DFT results

At the HSE06 with spin–orbit coupling level, n-type carriers in Sr2Sc2O5 (C2/m) shows a Seebeck coefficient at 600 K (doping 1e+18 per cm³) of -648 μV/K, a Seebeck coefficient at 600 K (doping 1e+19 per cm³) of -450 μV/K, a Seebeck coefficient at 600 K (doping 1e+20 per cm³) of -257 μV/K and a Seebeck coefficient at 600 K (doping 1e+21 per cm³) of -94 μV/K.

At the HSE06 with spin–orbit coupling level, hole carriers in β-cryolite (Na3AlF6) (Immm) shows a Seebeck coefficient at 600 K (doping 1e+18 per cm³) of 870 μV/K, a Seebeck coefficient at 600 K (doping 1e+19 per cm³) of 672 μV/K, a Seebeck coefficient at 600 K (doping 1e+20 per cm³) of 474 μV/K and a Seebeck coefficient at 600 K (doping 1e+21 per cm³) of 275 μV/K.

According to r2SCAN with spin–orbit coupling, n-type carriers in BaSr2Si3O9 (P-1) has a Seebeck coefficient at 600 K (doping 1e+18 per cm³) of -481 μV/K, a Seebeck coefficient at 600 K (doping 1e+19 per cm³) of -286 μV/K and a Seebeck coefficient at 600 K (doping 1e+20 per cm³) of -115 μV/K.

According to HSE06 with spin–orbit coupling, holes in CuPN2 (I-42d) has a Seebeck coefficient at 600 K (doping 1e+18 per cm³) of 848 μV/K, a Seebeck coefficient at 600 K (doping 1e+19 per cm³) of 649 μV/K, a Seebeck coefficient at 600 K (doping 1e+20 per cm³) of 451 μV/K and a Seebeck coefficient at 600 K (doping 1e+21 per cm³) of 258 μV/K.

According to HSE06 with spin–orbit coupling, electrons in Ga3AsTeSe2 (Cm) has a Seebeck coefficient at 600 K (doping 1e+18 per cm³) of -329 μV/K, a Seebeck coefficient at 600 K (doping 1e+19 per cm³) of -153 μV/K and a Seebeck coefficient at 600 K (doping 1e+20 per cm³) of -77 μV/K.

At the HSE06 with spin–orbit coupling level, n-type carriers in cubic inverse perovskite Ca3GeO shows a Seebeck coefficient at 600 K (doping 1e+18 per cm³) of -404 μV/K, a Seebeck coefficient at 600 K (doping 1e+19 per cm³) of -253 μV/K and a Seebeck coefficient at 600 K (doping 1e+20 per cm³) of -104 μV/K.

At the HSE06 with spin–orbit coupling level, n-type carriers in ordered Ba0.75Sr0.25O (Cmmm) shows a Seebeck coefficient at 600 K (doping 1e+18 per cm³) of -591 μV/K, a Seebeck coefficient at 600 K (doping 1e+19 per cm³) of -394 μV/K, a Seebeck coefficient at 600 K (doping 1e+20 per cm³) of -210 μV/K and a Seebeck coefficient at 600 K (doping 1e+21 per cm³) of -71 μV/K.

According to HSE06 with spin–orbit coupling, hole carriers in ilmenite-type MgGeO3 has a Seebeck coefficient at 600 K (doping 1e+18 per cm³) of 847 μV/K, a Seebeck coefficient at 600 K (doping 1e+19 per cm³) of 649 μV/K, a Seebeck coefficient at 600 K (doping 1e+20 per cm³) of 451 μV/K and a Seebeck coefficient at 600 K (doping 1e+21 per cm³) of 257 μV/K.

According to r2SCAN with spin–orbit coupling, holes in AgGaSiO4 (I-4) (remark: The holes are so heavy that they may hop rather than move in bands, which the calculation assumes) has a Seebeck coefficient at 600 K (doping 1e+18 per cm³) of 833 μV/K, a Seebeck coefficient at 600 K (doping 1e+19 per cm³) of 635 μV/K, a Seebeck coefficient at 600 K (doping 1e+20 per cm³) of 436 μV/K and a Seebeck coefficient at 600 K (doping 1e+21 per cm³) of 238 μV/K.

According to r2SCAN with spin–orbit coupling, n-type carriers in YbAuSb (P63mc) (remark: The undoped crystal's own electrons and holes change the coefficient by 10 μV/K or more up to 10²¹ per cm³ at 300 K, up to 10²¹ at 600 K and up to 10²¹ at 900 K, and the second set's often at heavier doping and lower temperature too. Those values hang on the overlap, and on giving electrons and holes the same relaxation time. r2SCAN can close a real gap) has a Seebeck coefficient at 600 K (doping 1e+18 per cm³) of -102 μV/K, a Seebeck coefficient at 600 K (doping 1e+19 per cm³) of -102 μV/K, a Seebeck coefficient at 600 K (doping 1e+20 per cm³) of -101 μV/K and a Seebeck coefficient at 600 K (doping 1e+21 per cm³) of -88 μV/K.

At the HSE06 with spin–orbit coupling level, n-type carriers in Sr2Ca(AsO4)2 (R-3m) shows a Seebeck coefficient at 600 K (doping 1e+18 per cm³) of -470 μV/K, a Seebeck coefficient at 600 K (doping 1e+19 per cm³) of -275 μV/K and a Seebeck coefficient at 600 K (doping 1e+20 per cm³) of -107 μV/K.

At the HSE06 with spin–orbit coupling level, holes in Ba2Sc2O5 (Pbam) shows a Seebeck coefficient at 600 K (doping 1e+18 per cm³) of 781 μV/K, a Seebeck coefficient at 600 K (doping 1e+19 per cm³) of 583 μV/K, a Seebeck coefficient at 600 K (doping 1e+20 per cm³) of 384 μV/K and a Seebeck coefficient at 600 K (doping 1e+21 per cm³) of 185 μV/K.

At the HSE06 with spin–orbit coupling level, hole carriers in bromargyrite (AgBr) shows a Seebeck coefficient at 600 K (doping 1e+18 per cm³) of 748 μV/K, a Seebeck coefficient at 600 K (doping 1e+19 per cm³) of 550 μV/K, a Seebeck coefficient at 600 K (doping 1e+20 per cm³) of 358 μV/K and a Seebeck coefficient at 600 K (doping 1e+21 per cm³) of 190 μV/K.

According to r2SCAN with spin–orbit coupling, n-type carriers in monoclinic AgSbS2 (C2/c) has a Seebeck coefficient at 600 K (doping 1e+18 per cm³) of -612 μV/K, a Seebeck coefficient at 600 K (doping 1e+19 per cm³) of -414 μV/K, a Seebeck coefficient at 600 K (doping 1e+20 per cm³) of -221 μV/K and a Seebeck coefficient at 600 K (doping 1e+21 per cm³) of -58 μV/K.

According to HSE06 with spin–orbit coupling, hole carriers in Sc2SiS (R-3m) has a Seebeck coefficient at 600 K (doping 1e+18 per cm³) of -8 μV/K, a Seebeck coefficient at 600 K (doping 1e+19 per cm³) of -8 μV/K, a Seebeck coefficient at 600 K (doping 1e+20 per cm³) of -8 μV/K and a Seebeck coefficient at 600 K (doping 1e+21 per cm³) of -5 μV/K.

At the HSE06 with spin–orbit coupling level, n-type carriers in Th(NO3)2(OH)2·2H2O (C2/c) (remark: The electrons are so heavy that they may hop rather than move in bands, which the calculation assumes) shows a Seebeck coefficient at 600 K (doping 1e+18 per cm³) of -743 μV/K, a Seebeck coefficient at 600 K (doping 1e+19 per cm³) of -544 μV/K, a Seebeck coefficient at 600 K (doping 1e+20 per cm³) of -346 μV/K and a Seebeck coefficient at 600 K (doping 1e+21 per cm³) of -148 μV/K.